First-principles data

According to ωB97M-V/SMD//B3LYP-D4, the aqueous hydrolysis intermediate for Ga-As bond scission in the GaAs model cluster Ga(OH)2(H2O)-AsH2 by H2O (4 further explicit waters, in pure water, hydrolysis; at this point: with the bond whole and no new group other than water on the metal) has a Wiberg bond order (WBO) of the gallium–arsenic bond to the leaving group of 0.32 and a net atomic charge of the leaving As from IAO population analysis of 0.24 e.